DFT results

formula  symmetry  case  functional  result  lab value
ZrSnO3  R-3, #148  -  DFT-r2SCAN  crystal density 4.70 g/cm³; cohesive energy (E_coh) 6.16 eV per atom  -
Rb3KAu3Br  R-3m, #166  carriers: holes  full matrix elements in PBEsol, on HSE06's bands  hole mobility μh (full matrix elements) 110 cm²/(V s)  -
LiBiSnS4  P4/nnc  -  DFT-HSE06  calculated min. direct gap 2.30 eV  -
PdSi12As6  R-3, #148  -  DFT-r2SCAN  bulk modulus B 66 GPa  -
YWB4  Cmmm, #65  -  r2SCAN+rVV10  elastic shear modulus 206 GPa; Young's modulus 477 GPa  -
Cu2SiTe3  Cc  -  Boltzmann equation in r2SCAN+rVV10  ratio of largest to smallest principal lattice thermal conductivity at 300 K from the phonon Boltzmann equation at the r²SCAN level 1.07; lowest directional κL at 300 K (r2SCAN, phonon BTE) 6.78 W/(m K); mean ratio of phonon line width to phonon frequency at 300 K (DFT-BTE, r2SCAN) 1.20 %; BTE-calculated mean phonon thermal conductivity κph at 300 K using the r²SCAN functional 6.99 W/(m K)  -
ordered In0.25Ga0.75N  P6_3mc, #186  -  DFT-r2SCAN  crystal density 6.40 g/cm³; formation energy with respect to competing phases 29 meV per atom; cohesive energy (E_coh) 4.24 eV per atom  -
ordered Ga0.75Al1.25O3  Cm, #8  temperature: 300  Boltzmann equation in PET-MAD, on a structure that the potential relaxed and DFT didn't  off-diagonal fraction κOD/κL at 300 K (phonon Boltzmann transport, MLFF) 2.56 %; relative contribution of four-phonon processes to the scattering of heat-carrying modes at 300 K, from the Boltzmann transport equation with a machine-learned potential 3.1 %; phonon mean free path at 50% cumulative lattice thermal conductivity at 300 K (BTE, machine-learning potential) 62.2 nm; MLIP lattice thermal conductivity in the a direction at 300 K from the phonon BTE 14.06 W/(m K); κL along b at 300 K (BTE, MLIP) 27.87 W/(m K); lattice thermal conductivity along the c axis at 300 K (BTE, MLIP) 15.91 W/(m K)  -
cesium trifluoride (CsF3)  R-3m, #166  wavelength: 193  DFT-HSE06  birefringence Δn (λ = 193 nm, HSE06 bands) 1.482  -
Bi2Se2S  P-3m1  -  DFT-r2SCAN  bulk modulus B 23 GPa  -
B-tantalum pentoxide  -  -  Boltzmann equation in r2SCAN  off-diagonal fraction κOD/κL at 300 K (BTE, r2SCAN) 5.00 %; ratio of largest to smallest principal lattice thermal conductivity at 300 K from the phonon Boltzmann equation at the r²SCAN level 1.76; lowest directional κL at 300 K (r2SCAN, phonon BTE) 6.28 W/(m K); mean ratio of phonon line width to phonon frequency at 300 K (DFT-BTE, r2SCAN) 1.70 %; BTE-calculated mean phonon thermal conductivity κph at 300 K using the r²SCAN functional 9.05 W/(m K)  Ta2O5 (phase not stated): thermal conductivity 0.2 W/(m K) (thin film coating, photothermal displacement)
CuAl5S8  F-43m  temperature: 300  Boltzmann equation in the hybrid HSE06  mean phonon thermal conductivity at 300 K from Boltzmann transport with the HSE06 hybrid functional 7.70 W/(m K); lowest directional lattice thermal conductivity at 300 K from the Boltzmann transport equation with HSE06 7.70 W/(m K); ratio of κL along the most conductive direction to that along the least conductive at 300 K (Boltzmann transport, HSE06) 1.00; mean relative phonon linewidth at 300 K (BTE, HSE06) 1.62 %; κC/(κP + κC) at 300 K (phonon BTE, HSE06) 5.62 %  -